compound & space group & system & theory & remark & result \\
\hline
bare W(110) & - & surface W atom (bonded to H and 10 W; level with the adsorbate-free surface's top heavy atom; one of 2 alike) beside reacted MeSH (split into CH3S (on W) and H (on W)), coverage 0.88 per nm² & r2SCAN on r2SCAN+rVV10 geometries & other products may be lower & Q$_{Bader}$ of W (ground state) 0.12 e; Q$_{Bader}$ of W (final state, incl. core-hole charge) -0.46 e; range of initial-state W 4f7/2 core-level shifts among like atoms (max − min) 0.07 eV \\
Ti$_3$SiC$_2$ & P6$_3$/mmc, #194 & vacancy-mediated migration of W, substituting for Si, as a complex with a vacant Si site & r²SCAN & - & Bader charge on W in the most stable configuration -0.77 e; μ(W) in the lowest-energy state 0.0 Bohr magnetons; ground-state relaxation volume 5.0 Å3; closest W-Ti contact in the lowest-energy structure 2.65 Å; closest W-Si contact in the lowest-energy structure 2.71 Å \\
tungstenite (WS$_2$) & P6$_3$/mmc, #194 & Se-on-S substitution, 2H polytype, at the measured lattice, charge 0, atom: W with 5 S at 2.40 Å and 1 Se at 2.52 Å, 2.5 Å from the defect & r²SCAN & - & QTAIM atomic charge of W in the ground state 1.30 e; change in W Bader charge relative to the perfect crystal -0.06 e \\
W at an Ti site in a-TiN & - & site-averaged & r²SCAN & a learned potential made the glass & net Bader charge of W 1.36 e; volume of the Bader basin of W 14.9 Å3; atomic magnetic moment of W 0.0 Bohr magnetons; distance between W and the closest atom 2.00 Å \\
2H-WSe$_2$ & - & vacancy on the Se sublattice neighboring a vacancy on the W sublattice, 2H polytype, at the measured lattice, charge 0, atom: W with 5 Se at 2.41 to 2.59 Å and 1 W at 2.90 Å, 2.4 Å from the defect & r²SCAN & - & QTAIM atomic charge of W in the ground state 1.02 e; change in W Bader charge relative to the perfect crystal -0.06 e \\
clean (10$\bar{1}$0) surface of AlN & - & W atom (in F4W; bonded to 4 F, and to 2 N of the surface) of reacted WF6 (split into F4W (on Al and N) and 2 × F (on Al)), areal coverage of 1.08 per square nanometer & r2SCAN on r2SCAN+rVV10 geometries & other products may be lower & Q$_{Bader}$ of W (ground state) 2.83 e \\
amorphous W$_4$N with one added W atom & - & relaxed from the largest voids, site-averaged & r²SCAN & a learned potential made the glass & W Bader charge in the transition state for the lowest-barrier migration hop 0.43 e; V$_B$(W) at the TS of the lowest-E$_a$ hop 15.7 Å3; local magnetic moment of W at the transition state of the lowest-barrier jump 0.0 Bohr magnetons; NN distance of W (saddle point, lowest-barrier hop) 2.12 Å \\
Ru & P63/mmc & W on Ru's site at the coherent twin boundary on (10-12) & r²SCAN & - & Bader charge of W at the tighter fault-plane site 0.90 e; W nearest-neighbor distance, tighter site in the fault plane 2.533 Å; tungsten Bader net charge away from the fault (bulk-like site) 0.91 e; nearest-neighbor distance of W far from the fault 2.647 Å; relaxation volume far from the fault 2.3 Å3 \\
α-cristobalite SiO2(101) with 4.9 single silanols per nm² & - & W atom (in C10H24N3W; bonded to 3 N, and to O of the surface) of the adsorbed product of the step O-H* + W(NtBu)2(NMe2)2 → O-W(NtBu)2(NMe2)* + HNMe2, coverage 0.61 per nm² & r2SCAN on r2SCAN+rVV10 geometries & the product may have lower forms & Q$_{Bader}$ of W (ground state) 2.50 e; Q$_{Bader}$ of W (final state, incl. core-hole charge) 2.26 e; increase in the adsorbate's Bader electron population with the core hole (an overestimate of the charge transfer) 0.20 \\
one tungsten atom on an unsupported, defect-free monolayer of 1T-HfS$_2$ & - & adsorbed state, relaxed & r2SCAN+rVV10 & - & net Bader charge of W 0.73 e; Hirshfeld spin moment of W 0.00 Bohr magnetons; total magnetic moment 0 Bohr magnetons; closest W–S distance 2.30 Å; closest W–Hf distance 2.90 Å \\
Cu & Fm$\bar{3}$m, #225 & brittle cleavage along a (111) sheet of W solutes occupying Cu lattice sites, 4.52 W atoms/nm² (1 per 4 primitive in-plane cells), charge-neutral supercell, cleavage plane between atomic layers 2.06 Å apart, W in the crystal prior to cleavage & r²SCAN & - & W Bader charge 0.52 e; nearest W–Cu separation 2.527 Å; W magnetic moment 0.78 Bohr magnetons; sheet-normal dilatation 0.16 Å \\
TiB$_2$ & P6/mmm, #191 & W interstitial migration & r²SCAN & - & Bader charge on W at the saddle point 0.17 e; transition-state tungsten magnetic moment 0.0 Bohr magnetons; relaxation volume ΔV$_{rel}$ at the transition state 26.7 Å3; shortest W–B separation in the transition-state geometry 2.05 Å; shortest W–Ti separation in the transition-state geometry 2.18 Å \\
Mo & Im$\bar{3}$m, #229 & W substituting for Mo at the (112) coherent twin boundary & r²SCAN & - & tungsten Bader net charge at the nearest site to the fault plane -0.16 e; d$_{min}$(W–X) at the site nearest the fault plane, X = any neighboring atom 2.731 Å; tungsten Bader net charge away from the fault (bulk-like site) -0.18 e; nearest-neighbor distance of W far from the fault 2.73 Å; relaxation volume far from the fault 0.3 Å3 \\
ZrN & Fm$\bar{3}$m, #225 & W interstitial & r²SCAN & - & W Bader charge 0.44 e; W magnetic moment 0.0 Bohr magnetons; relaxation volume 26.3 Å3; nearest W–N separation 2.02 Å; nearest W–Zr separation 2.28 Å \\
W at an Nb site in a-NbN & - & site-averaged & r²SCAN & a learned potential made the glass & net Bader charge of W 1.30 e; volume of the Bader basin of W 14.0 Å3; atomic magnetic moment of W 0.0 Bohr magnetons; distance between W and the closest atom 2.08 Å \\
single W atom on freestanding 1H-NbS$_2$ monolayer with one S vacancy in the top S layer & - & relaxed adsorption geometry, approach from above & rev-vdW-DF2 & - & net Bader charge of W 0.42 e; Hirshfeld spin moment of W 0.00 Bohr magnetons; total magnetic moment 0 Bohr magnetons; closest W–S distance 2.33 Å; closest W–Nb distance 2.50 Å \\